LiLaO2 [P21/c] by DFT-r2SCAN -> heat of formation -3.04 eV/atom